DFT results

Formula  Symmetry  Method  Calculated smallest valence-to-conduction band gap at the same k-point [eV]
KNbS₂  No. 187  rSCAN  1.373